At the r²SCAN+rVV10 level, TlLa6Te8 (Fm-3m, No. 225) shows a bulk modulus of 51 GPa.
According to r²SCAN+rVV10, CaNiCo2O6 (Pnma) has a bulk modulus of 182 GPa.
At the GGA-PBEsol level, YGaAl (P63/mmc, No. 194) shows a bulk modulus of 79 GPa.
According to GGA-PBEsol, IrBe2Al (Fm-3m) has a bulk modulus of 187 GPa.